ZrPtS2Se2, atomically thin sheet, uniaxial ε = +4.5% along the shortest lattice translation / MS2 / theoretical lowest direct band-gap energy E_dir: 1.358 eV
Sr3ZrHf2O9 (P4/mmm), +1.5% biaxial strain in the (001) plane / PBE0@PBE / theoretical VBM–CBM gap: 6.00 eV
InGa4AlSb6 (Cm), -3% biaxial strain in the (001) plane / r2SCAN / d_max from Sb to its first coordination shell: 2.787 Å / strain component in the direction normal to (001): 2.314 %
MgLu4Pd2Zn (R-3m) / WC / DOS near EF (about ±0.2 eV): 0.535 states/eV per atom
CdF2, atomically thin sheet, under an in-plane biaxial strain of +1% / PW91 / ionisation energy: 8.84 eV
Y6ScInN8 (#12), uniaxially strained by +2.25% along [001] / PBE / electron effective mass: 0.26 m_e
GdYP2 (#166) / PET-OMat-S (machine-learned potential) (remark: without LO-TO splitting) / highest Γ-point phonon frequency: 292 1/cm
FeBiI (#31) / PBEsol / DOS near EF (about ±0.2 eV): 0.727 states/eV per atom / spin polarization near the Fermi level: -48.85 % / largest single-site spin moment (m_max): 1.849 μB
GaAl2BN4 (#187), at a pressure of 4 GPa / HSE06+D3(BJ) / theoretical VBM–CBM gap: 3.20 eV
TiHf2NbO8 (#35) / r2SCAN (remark: doubtful) / DOS near EF (about ±0.4 eV): 0.257 states/eV per atom / spin polarization near the Fermi level: 84.21 %
Al2PN (P-4m2) / LDA (remark: doubtful) / DOS near EF (about ±0.2 eV): 0.101 states/eV per atom
TiNbN2 (P4/mmm) / PBE (remark: doubtful: it includes the strain energy of another functional's geometry) / energy relative to the C2/m phase: 9.72 meV per atom